vdW-DF run on Tl3InS4 in I422 finished: E_form = -0.36 eV atom⁻¹
DFT-r2SCAN run on Cd₆SeSTe₄ in Cm finished: mh* (harmonic average over directions) = 0.217 m₀, ΔE_mix vs. Cm Cd₃STe₂ and Cm Cd₃SeTe₂ = 0.084 meV/atom